Formula & Space group & Theory & Remark & Result \\
\hline
Ba$_{2}$YAlS$_{5}$ & No. 36 & HSE & - & ε$_{∞}$ 4.72; n 2.17; optical anisotropy Δn 0.072; reflectivity below the band gap 0.136; electronic polarizability volume 30.9 Å³ per formula unit \\
Ag2CuAuF6 & P-1 & r2SCAN and HSE06 & - & ε$_{∞}$ 3.37; ionic part of the relative permittivity 4.12; n 1.83; optical anisotropy Δn 0.135; reflectivity below the band gap 0.087; electronic polarizability volume 14.3 Å³ per formula unit \\
KAg2SbS4 & I-42m & HSE & - & ε$_{∞}$ 5.46; n 2.34; optical anisotropy Δn 0.211; reflectivity below the band gap 0.160; electronic polarizability volume 28.1 Å³ per formula unit \\
Ba$_{2}$LaSbO$_{6}$ & No. 225 & r²SCAN & has imaginary modes & ε$_{∞}$ 4.00; n 2.00; optical anisotropy Δn 0.000; reflectivity below the band gap 0.111; electronic polarizability volume 19.4 Å³ per formula unit; max. polar LO freq. 706 cm-1 \\